Calculated properties

Formula  System  Functional  Remark  Core-level Hf 4f7/2 binding-energy shift (relative to Hf bonded to 3 N and 5 C in gaseous HfCp(NMe2)3) [eV]
hydroxylated monoclinic HfO2(-111), with 2.3 terminal OH and 2.3 bridging OH per nm²  Hf atom (in C5H5Hf; bonded to 5 C, and to 3 O of the surface) of the adsorbed product of the step O-H* + (O)2Hf(C5H5)(NMe2)* → (O)3Hf(C5H5)* + HNMe2 (earlier: HfCp(NMe2)3 binds at O-H and loses NMe2 as HNMe2, then the grafted group loses NMe2 as HNMe2 to another O-H), coverage 0.76 per nm²  PBEsol ΔSCF on r2SCAN+rVV10 geometries  not checked against measurements; the product may have lower forms; less sure for a transition metal in a compound  0.77